Computed values

crystal, space group, functional, heat of formation [eV/atom]
Na₃Li₂CrO₄, Pmn2₁, PBE+U, -1.83
ordered Cd₀.₂₅Zn₀.₇₅O, I4̄2m, MACE-MPA-0 (machine-learned potential), -1.45
PtCo3SiGe3, Pm, GGA-PBEsol, -0.43
Pb₅C₃Ge₂, P3m1, GGA-PBEsol, 1.07